Calculated properties

## PtZn2Al6 (Immm), (001) surface, ending in ZnAl2 over PtAl2
r²SCAN results
vacuum work function: 4.51 eV

## Cu2ZnSn0.125Ge0.875S4 (I-4), random substitutional alloy
r²SCAN results
average volume per atom: 18.7 Å³ per atom